Simulation summary

| crystal | symmetry | method | result |
|---|---|---|---|
| NaMn3O6 | Cmcm | r²SCAN+U+rVV10 | density 3.87 g/cm³; energy above competing phases 36 meV/atom |
| Pt4Ge | I4_1/amd | r2SCAN | density 17.60 g/cm³; energy above competing phases 15 meV/atom; cohesive energy 5.56 eV/atom; states at Fermi level 0.41 per eV per atom |
| ZrNbO4 | P-42_1m | r2SCAN | density 5.58 g/cm³; energy above competing phases 48 meV/atom; cohesive energy 7.13 eV/atom |
| LaYMgO4 | P2_1/c | r2SCAN | density 5.56 g/cm³; energy above competing phases 60 meV/atom; cohesive energy 6.51 eV/atom |